DFT results

With DFT (r2SCAN), we obtain for LiCa2NiN2 (space group Pmmm) a mass density of 3.18 g/cm3, an atomization energy per atom of 4.10 eV per atom and a density of states at the Fermi level of 0.205 per eV per atom.